First-principles data

- LiAlSe₂ (lithium aluminum selenide) (space group #115): DFT (r2SCAN) cell volume per atom 22.8 Å^3/atom
- Y₃PdIn₂Al₃ (space group #189): DFT (PBEsol) cell volume per atom 21.3 Å^3/atom
- Cs₂RbTlCl₄ (space group #139): r2SCAN+D3(BJ)-ATM cell volume per atom 38.3 Å^3/atom
- Al2Te5 (space group Cc), on the lattice of In2Te5: r2SCAN+rVV10 calculated energy gap 1.18 eV